Computed values

r2SCAN meta-GGA run on YCuAg2 (space group Cmcm) finished: field gradient Vzz (Ag) = -5.45 ×10²¹ V/m², field gradient's asymmetry (Ag) = 0.63
r2SCAN meta-GGA run on Pd3Au3In (space group R-3m) finished: field gradient Vzz (Pd) = 6.08 ×10²¹ V/m², field gradient's asymmetry (Pd) = 0.18, quadrupole coupling size (Pd) = 97.0 MHz, highest NQR line (Pd) = 28.9 MHz, field gradient Vzz (In) = 18.1 ×10²¹ V/m², field gradient's asymmetry (In) = 0.00
r2SCAN+rVV10 run on C34H32CoN6O6 (space group P-1) finished: field gradient Vzz (Co) = -18.0 ×10²¹ V/m², field gradient's asymmetry (Co) = 0.35, quadrupole coupling size (Co) = 183 MHz, highest NQR line (Co) = 38.8 MHz
r2SCAN meta-GGA run on Sr2ZnUS5 (space group Cmc21) finished: field gradient Vzz (Zn) = 6.28 ×10²¹ V/m², field gradient's asymmetry (Zn) = 0.68, quadrupole coupling size (Zn) = 18.5 MHz, highest NQR line (Zn) = 5.17 MHz
r2SCAN+rVV10 run on WOCl4 (space group I4) finished: field gradient Vzz (Cl) = 11.9 ×10²¹ V/m², field gradient's asymmetry (Cl) = 0.11, quadrupole coupling size (Cl) = 23.5 MHz, highest NQR line (Cl) = 11.8 MHz
r2SCAN meta-GGA run on CeRuSi (space group P4/nmm) finished: field gradient Vzz (Ru) = 4.23 ×10²¹ V/m², field gradient's asymmetry (Ru) = 0.00, quadrupole coupling size (Ru) = 47.0 MHz, highest NQR line (Ru) = 14.1 MHz, field gradient Vzz (Si) = -0.21 ×10²¹ V/m², field gradient's asymmetry (Si) = 0.00
r2SCAN+U run on TlPu3Br8 (space group R-3m) finished: field gradient Vzz (Tl) = -7.04 ×10²¹ V/m², field gradient's asymmetry (Tl) = 0.09
r2SCAN+rVV10 run on LiTlSe2 (space group I-42d) finished: field gradient Vzz (Li) = 0.008 ×10²¹ V/m², field gradient's asymmetry (Li) = 0.00, quadrupole coupling size (Li) = 0.0080 MHz, highest NQR line (Li) = 0.004 MHz, field gradient Vzz (Tl) = 0.40 ×10²¹ V/m², field gradient's asymmetry (Tl) = 0.00
r2SCAN meta-GGA run on Ni2RhSb (space group P4/mmm) finished: field gradient Vzz (Ni) = -4.58 ×10²¹ V/m², field gradient's asymmetry (Ni) = 0.23, quadrupole coupling size (Ni) = 17.9 MHz, highest NQR line (Ni) = 9.05 MHz, field gradient Vzz (Rh) = -9.82 ×10²¹ V/m², field gradient's asymmetry (Rh) = 0.00
r2SCAN meta-GGA run on Fe17Ni12 (space group I-43m) finished: field gradient Vzz (Ni) = -1.39 ×10²¹ V/m², field gradient's asymmetry (Ni) = 0.16, quadrupole coupling size (Ni) = 5.43 MHz, highest NQR line (Ni) = 2.73 MHz
r2SCAN+rVV10 run on Tl2In3At5 (space group C2/m) finished: field gradient Vzz (Tl) = -0.43 ×10²¹ V/m², field gradient's asymmetry (Tl) = 0.54
r2SCAN meta-GGA run on Y2Au3Al4Si (space group P-4m2) finished: field gradient Vzz (Y) = 4.55 ×10²¹ V/m², field gradient's asymmetry (Y) = 0.46, field gradient Vzz (Si) = -3.99 ×10²¹ V/m², field gradient's asymmetry (Si) = 0.00
r2SCAN+rVV10 run on Cs3HI2 (space group P-3m1) finished: field gradient Vzz (H) = -0.032 ×10²¹ V/m², field gradient's asymmetry (H) = 0.00, quadrupole coupling size (H) = 0.0022 MHz, highest NQR line (H) = 0.0017 MHz, field gradient Vzz (I) = 3.53 ×10²¹ V/m², field gradient's asymmetry (I) = 0.00
r2SCAN meta-GGA run on BaAu2GaGe (space group I-4m2) finished: field gradient Vzz (Ba) = 5.15 ×10²¹ V/m², field gradient's asymmetry (Ba) = 0.00, quadrupole coupling size (Ba) = 29.4 MHz, highest NQR line (Ba) = 14.7 MHz, field gradient Vzz (Ga) = -3.77 ×10²¹ V/m², field gradient's asymmetry (Ga) = 0.00
r2SCAN meta-GGA run on Sc2Mn2Ge2C (space group I4/mmm) finished: field gradient Vzz (Sc) = -3.69 ×10²¹ V/m², field gradient's asymmetry (Sc) = 0.07, quadrupole coupling size (Sc) = 19.6 MHz, highest NQR line (Sc) = 4.20 MHz, field gradient Vzz (Mn) = -9.96 ×10²¹ V/m², field gradient's asymmetry (Mn) = 0.09
r2SCAN meta-GGA run on Li4TeS (space group P4/mmm) finished: field gradient Vzz (Li) = -0.043 ×10²¹ V/m², field gradient's asymmetry (Li) = 0.73, quadrupole coupling size (Li) = 0.041 MHz, highest NQR line (Li) = 0.022 MHz, field gradient Vzz (Te) = 9.21 ×10²¹ V/m², field gradient's asymmetry (Te) = 0.00